HSEsol+SOC run on AgSb3 (space group #123), cell parameters taken from AgIn3 finished: DOS within ~0.2 eV of E_F = 0.381 states/eV per atom, mean magnitude of the group velocity on the Fermi surface = 10.09 10⁵ m/s
r2SCAN run on Mg6Rh2Pd (space group #164) finished: a-axis lattice constant = 4.530 Å, c = 8.464 Å, density ρ = 5.056 g cm⁻³, average distance from each atom to its closest neighbor = 2.658 Å
HISS run on InGa3AlN5 (space group R3m), +1.6% biaxial strain in the (0001) plane finished: calculated band-gap energy = 2.85 eV
HISS run on Y4Al3N7 (space group #160) finished: calculated smallest valence-to-conduction band gap at the same k-point = 2.502 eV, m_h* (harmonic average over directions) = 0.500 mₑ
HSE06 run on MnFe2In (space group Fm-3m) (remark: not the ground state) finished: magnetic moment = 2.63 μ_B/atom
PET-OMAD-S (machine-learned potential) run on LiAgTe (space group #187) finished: ΔH_f = -0.34 eV atom⁻¹
SevenNet-0+D3(BJ) (machine-learned potential) run on laitakarite (Bi4Se3) (space group #166), under biaxial strain of +3% in the (0001) plane (remark: without LO-TO splitting) finished: top zone-centre optical mode = 144 cm⁻¹
HSE06 run on YCoIn2 (space group #63) finished: DOS within ~0.2 eV of E_F = 0.542 states/eV per atom